Task: estimate the rigid-ion Morse (force field) result for TiSiO₄ (space group Cmmm, #65) ((010) plane strained biaxially by +1.5%, remaining dimensions unchanged) (remark: without LO-TO splitting).
Answer: ω_max(Γ) 919 1/cm